Computed values

SrSn2Ge2 (P-3m1) by r2SCAN => number of electrons in occupied 4p states per Ge atom 3.1, normalized first moment of the occupied Ge 4p projected density of states about E_F -3.09 eV
ScMgAgGa (F-43m, #216) by r2SCAN => number of electrons in occupied 3d states per Sc atom 2.0, normalized first moment of the occupied Sc 3d projected density of states about E_F -2.01 eV, number of electrons in occupied 4d states per Ag atom 9.8, normalized first moment of the occupied Ag 4d projected density of states about E_F -5.56 eV, number of electrons in occupied 4s states per Ga atom 1.4, normalized first moment of the occupied Ga 4s projected density of states about E_F -6.64 eV
Y3Ir3Si (C2/m, #12) by r2SCAN => number of electrons in occupied 4d states per Y atom 2.0, normalized first moment of the occupied Y 4d projected density of states about E_F -2.49 eV, number of electrons in occupied 5d states per Ir atom 8.2, normalized first moment of the occupied Ir 5d projected density of states about E_F -2.71 eV, number of electrons in occupied 3p states per Si atom 2.8, normalized first moment of the occupied Si 3p projected density of states about E_F -4.23 eV
rubidium chlorochromate (P2_1/c, #14) by r2SCAN => number of electrons in occupied 4p states per Rb atom 6.0, barycentre of the filled part of the Rb 4p band referenced to the valence band edge E_v -7.89 eV, number of electrons in occupied 3d states per Cr atom 4.0, barycentre of the filled part of the Cr 3d band referenced to the valence band edge E_v -3.22 eV, number of electrons in occupied 3p states per Cl atom 5.4, barycentre of the filled part of the Cl 3p band referenced to the valence band edge E_v -1.49 eV
Fe5Co3 (Im-3m, #229) by r2SCAN => number of electrons in occupied 3d states per Fe atom 6.7, normalized first moment of the occupied Fe 3d projected density of states about E_F -2.84 eV, number of electrons in occupied 3d states per Co atom 7.8, normalized first moment of the occupied Co 3d projected density of states about E_F -2.63 eV
C12H8N2O7S (Cc, #9) by r²SCAN+rVV10 => number of electrons in occupied 2p states per C atom 2.8, barycentre of the filled part of the C 2p band referenced to the valence band edge E_v -4.27 eV, number of electrons in occupied 1s states per H atom 0.7, barycentre of the filled part of the H 1s band referenced to the valence band edge E_v -5.31 eV, number of electrons in occupied 2p states per O atom 4.5, barycentre of the filled part of the O 2p band referenced to the valence band edge E_v -3.21 eV
nickel selenate (Cmcm, #63) by r²SCAN+U => number of electrons in occupied 3d states per Ni atom 8.2, barycentre of the filled part of the Ni 3d band referenced to the valence band edge E_v -2.53 eV, number of electrons in occupied 4p states per Se atom 1.4, barycentre of the filled part of the Se 4p band referenced to the valence band edge E_v -6.03 eV, number of electrons in occupied 2p states per O atom 4.9, barycentre of the filled part of the O 2p band referenced to the valence band edge E_v -3.00 eV
NiZn2 (Pnma) by r2SCAN => number of electrons in occupied 3d states per Ni atom 9.1, normalized first moment of the occupied Ni 3d projected density of states about E_F -1.77 eV, number of electrons in occupied 3d states per Zn atom 10, normalized first moment of the occupied Zn 3d projected density of states about E_F -7.69 eV
In4Sb3P (Pmm2, #25) by r²SCAN+rVV10 => number of electrons in occupied 5s states per In atom 1.1, normalized first moment of the occupied In 5s projected density of states about E_F -6.17 eV, number of electrons in occupied 5p states per In atom 1.8, number of electrons in occupied 5s states per Sb atom 1.5, normalized first moment of the occupied Sb 5s projected density of states about E_F -9.44 eV, number of electrons in occupied 5p states per Sb atom 3.5
La2MgIr4Ge3 (P-4m2, #115) by r2SCAN => number of electrons in occupied 4s states per Ge atom 1.4, normalized first moment of the occupied Ge 4s projected density of states about E_F -9.50 eV, number of electrons in occupied 4p states per Ge atom 2.9, normalized first moment of the occupied Ge 4p projected density of states about E_F -3.97 eV
MgHfIn2 (P4/mmm, #123) by r2SCAN => number of electrons in occupied 5d states per Hf atom 3.5, normalized first moment of the occupied Hf 5d projected density of states about E_F -2.12 eV, number of electrons in occupied 5s states per In atom 1.1, normalized first moment of the occupied In 5s projected density of states about E_F -6.42 eV, number of electrons in occupied 5p states per In atom 2.5, normalized first moment of the occupied In 5p projected density of states about E_F -3.46 eV
Ag2BeSnS4 (I-42m, #121) by r2SCAN => number of electrons in occupied 4d states per Ag atom 9.8, barycentre of the filled part of the Ag 4d band referenced to the valence band edge E_v -3.21 eV, number of electrons in occupied 5s states per Sn atom 1.2, barycentre of the filled part of the Sn 5s band referenced to the valence band edge E_v -8.71 eV, number of electrons in occupied 5p states per Sn atom 1.9, number of electrons in occupied 3p states per S atom 4.7
AgBi3Se5 (C2/m, #12) by r²SCAN+rVV10 => number of electrons in occupied 4d states per Ag atom 9.8, barycentre of the filled part of the Ag 4d band referenced to the valence band edge E_v -3.55 eV, number of electrons in occupied 6s states per Bi atom 2.0, barycentre of the filled part of the Bi 6s band referenced to the valence band edge E_v -10.76 eV, number of electrons in occupied 6p states per Bi atom 2.3, number of electrons in occupied 4p states per Se atom 4.6
Zn2Mn9O13 (P-1, #2) by r²SCAN+U => number of electrons in occupied 3d states per Zn atom 9.9, barycentre of the filled part of the Zn 3d band referenced to the valence band edge E_v -6.00 eV, number of electrons in occupied 3d states per Mn atom 5.1, barycentre of the filled part of the Mn 3d band referenced to the valence band edge E_v -3.68 eV, number of electrons in occupied 2p states per O atom 5.2, barycentre of the filled part of the O 2p band referenced to the valence band edge E_v -4.40 eV
Fe2Ni8In (C2/m, #12) by r2SCAN => number of electrons in occupied 5p states per In atom 2.7, normalized first moment of the occupied In 5p projected density of states about E_F -4.10 eV
Li2Al2Si3O10·2H2O (Fdd2, #43) by r2SCAN => number of electrons in occupied 2p states per O atom 5.2, barycentre of the filled part of the O 2p band referenced to the valence band edge E_v -2.48 eV
ScPt9Sb2 (P4/mmm, #123) by r2SCAN => number of electrons in occupied 3d states per Sc atom 1.8, normalized first moment of the occupied Sc 3d projected density of states about E_F -3.62 eV, number of electrons in occupied 5d states per Pt atom 9.0, normalized first moment of the occupied Pt 5d projected density of states about E_F -3.73 eV, number of electrons in occupied 5s states per Sb atom 1.7, normalized first moment of the occupied Sb 5s projected density of states about E_F -10.73 eV
LiCr2AsO6 (R3, #146) by r²SCAN+U => number of electrons in occupied 3d states per Cr atom 4.1, barycentre of the filled part of the Cr 3d band referenced to the valence band edge E_v -2.22 eV, number of electrons in occupied 4s states per As atom 0.7, barycentre of the filled part of the As 4s band referenced to the valence band edge E_v -9.98 eV, number of electrons in occupied 4p states per As atom 1.1, barycentre of the filled part of the As 4p band referenced to the valence band edge E_v -6.31 eV
C28H28N4O2S2 (P-1) by r²SCAN+rVV10 => number of electrons in occupied 2p states per N atom 3.6, barycentre of the filled part of the N 2p band referenced to the valence band edge E_v -4.97 eV, number of electrons in occupied 3p states per S atom 4.4, barycentre of the filled part of the S 3p band referenced to the valence band edge E_v -1.13 eV
BaSr6Mg (Amm2, #38) by r2SCAN => number of electrons in occupied 5p states per Ba atom 6.0, normalized first moment of the occupied Ba 5p projected density of states about E_F -14.57 eV
CsSbTe2 (P2_1/c, #14) by r²SCAN+rVV10 => number of electrons in occupied 5p states per Cs atom 6.0, barycentre of the filled part of the Cs 5p band referenced to the valence band edge E_v -8.58 eV, number of electrons in occupied 5s states per Sb atom 1.8, barycentre of the filled part of the Sb 5s band referenced to the valence band edge E_v -8.83 eV, number of electrons in occupied 5p states per Sb atom 2.9, number of electrons in occupied 5s states per Te atom 1.8
Ba3CaAg2 (C2/m, #12) by r2SCAN => number of electrons in occupied 5p states per Ba atom 6.0, normalized first moment of the occupied Ba 5p projected density of states about E_F -14.61 eV, number of electrons in occupied 4d states per Ag atom 9.9, normalized first moment of the occupied Ag 4d projected density of states about E_F -5.07 eV
Ag9Au2Sb (P4/mmm, #123) by r2SCAN => number of electrons in occupied 5p states per Sb atom 3.9, normalized first moment of the occupied Sb 5p projected density of states about E_F -3.54 eV
Sc3RuIr2Ge3 (Amm2) by r2SCAN => number of electrons in occupied 3d states per Sc atom 1.9, normalized first moment of the occupied Sc 3d projected density of states about E_F -2.31 eV, number of electrons in occupied 4d states per Ru atom 7.5, normalized first moment of the occupied Ru 4d projected density of states about E_F -2.29 eV, number of electrons in occupied 5d states per Ir atom 8.0, normalized first moment of the occupied Ir 5d projected density of states about E_F -3.01 eV
MnRh6Zn (P4/mmm) by r2SCAN => number of electrons in occupied 3d states per Mn atom 5.5, normalized first moment of the occupied Mn 3d projected density of states about E_F -2.74 eV, number of electrons in occupied 4d states per Rh atom 8.3, normalized first moment of the occupied Rh 4d projected density of states about E_F -2.66 eV, number of electrons in occupied 3d states per Zn atom 10, normalized first moment of the occupied Zn 3d projected density of states about E_F -7.01 eV
Sr2BiInTe5 (Cmc2_1, #36) by r²SCAN+rVV10 => number of electrons in occupied 5s states per Te atom 1.8, barycentre of the filled part of the Te 5s band referenced to the valence band edge E_v -10.38 eV, number of electrons in occupied 5p states per Te atom 4.8, barycentre of the filled part of the Te 5p band referenced to the valence band edge E_v -1.85 eV
CoU2S5 (C2/c, #15) by r2SCAN => number of electrons in occupied 3d states per Co atom 7.7, normalized first moment of the occupied Co 3d projected density of states about E_F -1.81 eV, number of electrons in occupied 6d states per U atom 2.4, number of electrons in occupied 5f states per U atom 2.9, normalized first moment of the occupied U 5f projected density of states about E_F -1.07 eV, number of electrons in occupied 3p states per S atom 4.4
copper antimony disulfide (Pnma, #62) by r²SCAN+rVV10 => number of electrons in occupied 3d states per Cu atom 9.7, barycentre of the filled part of the Cu 3d band referenced to the valence band edge E_v -2.07 eV, number of electrons in occupied 5s states per Sb atom 1.9, barycentre of the filled part of the Sb 5s band referenced to the valence band edge E_v -8.67 eV, number of electrons in occupied 5p states per Sb atom 2.3, number of electrons in occupied 3p states per S atom 4.7
Ti5TaCo6 (Immm, #71) by r2SCAN => number of electrons in occupied 3d states per Ti atom 2.9, normalized first moment of the occupied Ti 3d projected density of states about E_F -2.32 eV, number of electrons in occupied 5d states per Ta atom 4.2, normalized first moment of the occupied Ta 5d projected density of states about E_F -2.83 eV, number of electrons in occupied 3d states per Co atom 7.8, normalized first moment of the occupied Co 3d projected density of states about E_F -2.69 eV
Na2PbP4O12 (P4/nbm, #125) by r2SCAN => number of electrons in occupied 6s states per Pb atom 1.9, barycentre of the filled part of the Pb 6s band referenced to the valence band edge E_v -4.17 eV, number of electrons in occupied 6p states per Pb atom 0.8, barycentre of the filled part of the Pb 6p band referenced to the valence band edge E_v -4.01 eV, number of electrons in occupied 3p states per P atom 1.2, barycentre of the filled part of the P 3p band referenced to the valence band edge E_v -5.81 eV
La2Pd7Al12 (P-6, #174) by r2SCAN => number of electrons in occupied 3p states per Al atom 2.1, normalized first moment of the occupied Al 3p projected density of states about E_F -3.54 eV
BeZnSi2P4 (I-4, #82) by r2SCAN => number of electrons in occupied 3d states per Zn atom 10, barycentre of the filled part of the Zn 3d band referenced to the valence band edge E_v -6.71 eV, number of electrons in occupied 3p states per Si atom 2.4, number of electrons in occupied 3p states per P atom 3.9, barycentre of the filled part of the P 3p band referenced to the valence band edge E_v -3.17 eV